First-principles data

the aqueous cleavage of the Si-H bond of Si-H at a corner of a ten-atom cage cut from silicon and capped with H, as on a (111) face (a cluster model of silicon) by F⁻ (3 further explicit waters, etchant at 1 mol/L, associative path) was studied in r2SCAN-D4/SMD//B3LYP-D4 (remark: this method missed its lab check; the change with temperature is unreliable), where its log10(k$_{Eyring}$/s⁻¹) per bond at 80 °C with 1 mol/L etchant equals -8.0.
Within DD-r2SCAN, V$_{Si}$ in quartz (SiO$_{2}$) in No. 154 (net magnetization 0 μB (q = -2), 1 μB (q = -3)) (remark: a lower electronic state was found; an unsure charge correction; such values missed their lab check) is found to have an E$_{rel}$ (q = -2, from the q = -3 geometry) of 4.74 eV and an E$_{rel}$ (q = -3, from the q = -2 geometry) of 4.95 eV.
The reaction Al(CH3)3(g) → Al(CH3)2* + CH3* (dissociative adsorption) at two neighbouring atoms of a step's edge (bare C and bare C) on stepped (0001) surface of 4H-SiC (bilayer step height), all other surface sites capped by H (surface cell area 2.62 nm²) was studied in HSE06-D3(BJ)//r2SCAN+rVV10 (remark: not checked against measurements), where its binding energy before reaction (negative if bound) equals -0.62 eV and its E(product) − E(separated reactants) equals -3.68 eV.
Within scalar-relativistic r2SCAN, an isolated pair of neutral Sb and I atoms (lowest electronic state found, relative to the separate atoms) (remark: not checked against measurements) is found to have a V(r = 1.4 Å) of 63.81 eV, a V(r = 1.5 Å) of 43.71 eV, a V(r = 1.6 Å) of 29.62 eV, a V(r = 1.8 Å) of 12.51 eV, a V(r = 2 Å) of 3.970 eV and a V(r = 2.2 Å) of -0.096 eV.
Within PBEsol on r2SCAN geometries, the recoil ejection of Br from the surface of initially bare monoclinic HfO2(-111), then modified (O replaced by 2 Br: 3.1 per nm²) (momentum imparted along the outward normal to the topmost atom, Br, held to the surface by 1 Br-Hf bond, 1.31 nm² surface cell at 0 K) (remark: not checked against measurements) is found to have an unrelaxed removal energy of neutral Br (all atoms fixed) of 4.84 eV.
A Si atom (in C3H9Si; bonded to 3 C, and to O of the surface) of the adsorbed product of the step O-H* + SiMe3(NMe2) → O-SiMe3* + HNMe2 on AlN(10$\bar{1}$0) with one OH adsorbed at each top-layer Al site and one H at each top-layer N site (surface coverage 1.08 nm⁻²) was studied in r2SCAN ΔSCF on r2SCAN+rVV10 geometries (remark: its lab check passed, but had no case like this; the surface is metastable, as it has a lower form; the product may have lower forms), where its Si 2p3/2 BE (vs. E$_{vac}$ of the adsorbate-free surface, one-point calibration to experiment) equals 105.47 eV.
A Zn atom (neighbours O at 1.96, 1.96 and 2.08 Å; H at 1.67 Å; nearest metal Zn at 2.76 Å; 1.67 Å from the defect) at an O vacancy holding two H (charge +2; as one H on metal and a hydroxyl; the missing O was bonded to 1 In and 3 Zn; nearest metals Zn at 2.0 Å, Zn at 2.3 Å, Zn at 2.4 Å, In at 2.4 Å and Zn at 3.2 Å) in amorphous In-Zn-O with In:Zn = 1:3 was studied in HSE06 on r2SCAN geometries (remark: such values missed their lab check; a learned potential made the glass), where its ⁶⁷Zn C_Q equals 17.4 MHz and its quadrupolar asymmetry parameter η$_{Q}$ equals 0.09.
Within HISS, an interstitial O2 molecule in amorphous In-Ga oxide (In:Ga = 3:1) (at a site beside a void where it rests at charge 0 as a triplet O2 molecule, with O bonded to no metal, and O bonded to no metal) (remark: a learned potential made the glass; not checked against measurements, and a related check on crystals missed; one site in one model) is found to have a correlation energy U including structural relaxation of -0.36 eV.
Within r2SCAN+rVV10, Ru(acac)3 on clean Mo(110) (non-dissociative adsorption, θ = 0.65 nm⁻²) (remark: partly dissociated, with a bond stretched by over 18%; at best metastable, as a reacted form is lower in r2SCAN+rVV10) is found to have a length of the shortest adsorbate-to-surface Ru-Mo bond of 2.64 Å, a length of the shortest adsorbate-to-surface O-Mo bond of 2.08 Å, a length of the shortest adsorbate-to-surface C-Mo bond of 2.12 Å, a largest Ru-O bond length change upon adsorption of 1.008 Å, a largest C-O bond length change upon adsorption of 0.138 Å and a maximum adsorption-induced C–C bond length change of 0.080 Å.
the second intermediate in the aqueous cleavage of the Si-N bond of Si(NH2)(OH)2-NHSiH3 (a cluster model of silicon nitride) by water (helped by H3PO4) (3 further explicit waters, etchant at 1 mol/L, associative path; at this point: adduct) was studied in B3LYP-D4/C-PCM, where its Si-N bond distance (bond to the leaving group) equals 1.764 Å.
a Ga dangling bond (backed by three As) near the interface of Al2O3 on In0.5Ga0.5As(110) (1.1 Å into the In0.5Ga0.5As from interface 1, the upper (110) face of In0.5Ga0.5As against Al2O3, Fermi level at the VBM of In0.5Ga0.5As, against H2 molecules) was studied in HISS (remark: one site in one model; not checked against measurements), where its E$_{f}$ from the H-passivated site, q = +1 equals -0.39 eV and its E$_{f}$ from the H-passivated site, q = 0 equals 0.79 eV.
Within GGA-PBEsol, the perovskite polymorph of KTaO$_{3}$ ((001) film at +3% biaxial strain, space group Amm2) (remark: not checked against measurements) is found to have a lowest zone-center optical phonon frequency of the 20-atom cell without LO-TO splitting of 86 1/cm and a maximum zone-center optical frequency ω$_{max}$ for the 20-atom cell excluding LO-TO splitting of 893 1/cm.
one N atom replacing one O atom in a-InGaZnO$_{4}$ cooled at a rate of 3 K ps⁻¹ (fourfold O site in the pristine host, with Zn at 1.98 Å and In at 2.15, 2.17 and 2.19 Å) was studied in r²SCAN (remark: a learned potential made the glass; not checked against measurements, and a related check on crystals missed; the RPA puts such levels lower in energy; one site in one model), where its transition level (+/-) below E$_{c}$ equals 0.74 eV.
the gas-phase dissociation SiBr3I → SiBr2I + Br was studied in r2SCAN-D4//ωB97X-D3(BJ) (remark: not checked against measurements), where its bond strength (BDE, 0 K) equals 3.58 eV.
Within HSE06-D3(BJ)//r2SCAN+rVV10, the reaction In* + 3 F* + 3 Sn(acac)2(g) → In vacancy + In(acac)3(g) + 3 SnF(acac)(g) at a top In atom (originally bonded to 6 F) on InF$_{3}$(01$\bar{1}$2) surface (surface unit cell of 1.17 nm²) (remark: r2SCAN+rVV10 missed its lab check on which materials etch) is found to have a net reaction energy per atom removed of 2.57 eV.
SiH$_{3}$ adsorbed on the Cp-precovered, Ni/Si-terminated NiSi(111) surface (1.3 Cp/nm²) (1.54 nm² surface supercell) was studied in rev-vdW-DF2 (remark: this method missed its lab check on clean surfaces; the clean surface's cell may differ in width), where its adsorption energy relative to that on the clean surface (positive = destabilized) equals -0.04 eV.